Computed values

compound, system, method, remark, result
polar orthorhombic (Pca21) HfO2 with Fe on 6.25% of the cation sites and compensating vacancies on 1.56% of the O sites, "stress-free, one quasi-random Hf30Fe2O63 cell", DFT (LDA), not checked against measurements, polycrystalline bulk modulus in the Hill approximation 217 GPa; G_VRH 108 GPa
polar o-phase (Pca21) ZrO2 (011) film with 8 layers of metal ions and vacuum on both sides, "polar axis along c, 1 NH3 adsorbed on each surface per 38 Å² cell", r2SCAN+rVV10, "not checked against measurements; includes the effect of the field from its faces' net charge; it may have no barrier to the lower form; rough, as the bare film leaves this phase; only metastable", ΔE per adsorbed NH3 with respect to the clean film (negative when adsorption is favored) -0.431 eV